DFT results

HLE17 predicts that trigonal RbScSbH in P3m1 (remark: doubtful) has a mean electron mass of 1.40 m_e.
DFT-LDA predicts that cubic VCoGe in F4̄3m (remark: doubtful) has a hole mass (harmonic mean over directions) of 0.688 m_e.
Stillinger-Weber (force field) predicts that rhombohedral Zn₅S₄Se in R3m has a bulk modulus of 83 GPa.
PET-MAD-S 1.6+D3(BJ) (machine-learned potential) predicts that monoclinic Po₃TeCl₄ in Cm has a shear modulus (Hill average) of 10.20 GPa, a Young's modulus (Hill average) of 25.65 GPa, a highest zone-centre vibration of the computed cell of 267.4 cm⁻¹ and a Poisson's ratio (Hill average) of 0.257.
r2SCAN meta-GGA gives orthorhombic ZrAsSe in Immm an energy of formation of -1.29 eV/atom.
r2SCAN meta-GGA gives orthorhombic indium(II) selenide in Pnnm (in the unit cell of InS) a mean distance to the nearest neighbour of 2.599 Å and a mean distance from the Se site to its 3 nearest neighbours of 2.640 Å.
DFT (PBEsol) predicts that tetragonal WTiSi₄ in P4/nmm has an energy of formation of -0.48 eV/atom.
HSE06+D3(BJ) predicts that monoclinic PSe₂ in C2 has a theoretical band gap of 1.79 eV.
HSE06 hybrid DFT predicts that trigonal SrV₂PdS₈ in P3̄ has a volume of 21.6 Å³/atom.
DFT (PBEsol) gives triclinic SnPbAuCl₇ in P1 (remark: doubtful) a hole mass (harmonic mean over directions) of 1.982 m_e.
MACE-MPA-0 (machine-learned potential) predicts that Ag4OSe in P4mm has a lowest optical phonon at the zone centre (negative if imaginary) of 25.63 cm⁻¹.
PET-OMat-S (machine-learned potential) predicts that rhombohedral SrNiLiGa in R3m has a volume of 21.1 Å³/atom.